Task: estimate the r2SCAN result for Hf<sub>3</sub>MgN<sub>4</sub> (Pm-3m, cubic).
Answer: density 11.37 g cm⁻³, energy above the lowest-energy combination of other phases -15 meV atom⁻¹ and electronic DOS g(E<sub>F</sub>) 0.14 per eV per atom

Q: What does r2SCAN give for the (1-10) surface plane of Al<sub>4</sub>F<sub>18</sub>MgNiTl<sub>2</sub> (P-1, triclinic)?
A: The E<sub>surf</sub> is 0.73 J m-2.

Q: What does r2SCAN give for Cd<sub>2</sub>Hf<sub>7</sub>O<sub>16</sub> (R-3, rhombohedral)?
A: The B<sub>0</sub> is 197 GPa.

Task: estimate the r2SCAN result for 3C-carborundum.
Answer: largest principal value of the r2SCAN BTE lattice thermal conductivity tensor at 300 K 491.53 W m⁻¹ K⁻¹